First-principles data

Formula  Case  Theory  Remark  Result
amorphous In-Ga-Zn oxide (In:Ga:Zn = 5:1:6)  O atom (bonded to 3 In and 1 Ga; 3.90 Å from the defect) at interstitial H (charge +1; as a hydroxyl; nearest metals Zn at 2.4 Å, Zn at 2.5 Å, In at 2.5 Å, Zn at 2.5 Å and Ga at 2.6 Å)  LAK on r²SCAN geometries  such values missed their lab check; a learned potential made the glass  quadrupole coupling C_Q of ¹⁷O 2.32 MHz
a-In–Ga–Zn–O with cation ratio In:Ga:Zn = 4:1:1  O atom (bonded to 3 In and 1 Zn at 2.06 to 2.48 Å), non-defective cell, melt-quench realization 4  HSE06 on r²SCAN geometries  such values missed their lab check; a learned potential made the glass  quadrupole coupling C_Q of ¹⁷O 4.33 MHz
amorphous InGaZnO4 (cooled at 3 K/ps)  O atom (bonded to 1 In, 1 Ga and 2 Zn; 3.16 Å from the defect) at an O vacancy (charge 0; the missing O was bonded to 1 Ga and 3 Zn; nearest metals Ga at 1.6 Å, Zn at 1.8 Å, Zn at 1.8 Å, Zn at 3.1 Å and Ga at 3.4 Å)  HSE06 on r²SCAN geometries  such values missed their lab check; a learned potential made the glass  quadrupole coupling C_Q of ¹⁷O 2.80 MHz
amorphous oxide of In and Ga in the atomic ratio 1:1  O atom (bonded to 2 In and 1 Ga; 3.33 Å from the defect) at an O vacancy (charge 0; the missing O was bonded to 2 In and 1 Ga; nearest metals Ga at 1.7 Å, In at 1.9 Å, In at 2.0 Å, Ga at 3.7 Å and In at 3.7 Å)  LAK on r²SCAN geometries  such values missed their lab check; a learned potential made the glass; the structure isn't a minimum in HSE06  quadrupole coupling C_Q of ¹⁷O 3.52 MHz
amorphous Ga-Zn oxide (Ga:Zn = 2:1)  O atom (bonded to 2 Ga and 2 Zn; 3.69 Å from the defect) at interstitial H (charge -1; as a hydroxyl; nearest metals Ga at 2.5 Å, Ga at 2.5 Å, Zn at 2.9 Å, Ga at 3.0 Å and Ga at 3.2 Å)  HSE06 on r²SCAN geometries  such values missed their lab check; a learned potential made the glass; metals trap two of the electrons, and in HSE06 such forms are almost never as stable as charge +1; includes a lasting rearrangement of the glass  quadrupole coupling C_Q of ¹⁷O -3.29 MHz
amorphous In-Ga-Zn oxide (In:Ga:Zn = 2:2:1)  O atom (bonded to 2 In, 1 Ga and 1 Zn; 2.52 Å from the defect) at interstitial H (charge -1; as H on metal; nearest metals In at 1.8 Å, In at 1.9 Å, Ga at 2.7 Å, Ga at 3.2 Å and In at 3.4 Å)  LAK on r²SCAN geometries  such values missed their lab check; a learned potential made the glass; usually not the lowest form at this charge  quadrupole coupling C_Q of ¹⁷O -2.00 MHz
amorphous In-Ga-Zn oxide (In:Ga:Zn = 3:1:2)  O atom (bonded to 2 In and 1 Ga at 1.82 to 2.15 Å), defect-free, quenched sample 3  HSE06 on r²SCAN geometries  such values missed their lab check; a learned potential made the glass  quadrupole coupling C_Q of ¹⁷O 4.63 MHz
a-In–Ga–Zn–O with cation ratio In:Ga:Zn = 1:1:2  O atom (bonded to 2 In and 1 Ga at 1.88 to 2.10 Å), non-defective cell, melt-quench realization 6  LAK on r²SCAN geometries  such values missed their lab check; a learned potential made the glass  quadrupole coupling C_Q of ¹⁷O 4.74 MHz
am-Ga₂O₃  O atom (bonded to 3 Ga; 2.90 Å from the defect) at an O vacancy holding one H (charge -1; as H on metal; the missing O was bonded to 3 Ga; nearest metals Ga at 1.7 Å, Ga at 1.9 Å, Ga at 2.2 Å, Ga at 2.7 Å and Ga at 3.2 Å)  HSE06 on r²SCAN geometries  such values missed their lab check; a learned potential made the glass; metals trap two of the electrons, and in HSE06 such forms are almost never as stable as charge +1  quadrupole coupling C_Q of ¹⁷O 6.66 MHz
amorphous In-Ga-Zn oxide (In:Ga:Zn = 2:1:3)  O atom (bonded to 1 In and 3 Zn; 3.97 Å from the defect) at an O vacancy holding one H (charge +1; as H on metal; the missing O was bonded to 2 In and 2 Zn; nearest metals In at 1.9 Å, Zn at 1.9 Å, In at 2.4 Å, Zn at 2.4 Å and Zn at 3.7 Å)  LAK on r²SCAN geometries  such values missed their lab check; a learned potential made the glass  quadrupole coupling C_Q of ¹⁷O -1.77 MHz
a-In–Ga–Zn–O with cation ratio In:Ga:Zn = 1:1:4  O atom (bonded to 1 Ga and 2 Zn at 1.82 to 1.92 Å), non-defective cell, melt-quench realization 4  r2SCAN  such values missed their lab check; a learned potential made the glass  quadrupole coupling C_Q of ¹⁷O 5.23 MHz; field-gradient asymmetry η 0.56
a-In–Ga–Zn–O with cation ratio In:Ga:Zn = 3:1:1  O atom (bonded to 1 In and 2 Zn; 3.42 Å from the defect) at interstitial H (charge -1; as H on metal; nearest metals Zn at 1.7 Å, In at 1.9 Å, Zn at 2.5 Å, Ga at 3.0 Å and In at 3.1 Å)  LAK on r²SCAN geometries  such values missed their lab check; a learned potential made the glass; usually not the lowest form at this charge  quadrupole coupling C_Q of ¹⁷O 2.79 MHz